First-principles data

When V3CN2 (Amm2) (on the lattice of Ta3CN2) is calculated with PBEsol, the theoretical bandgap is 0.00 eV.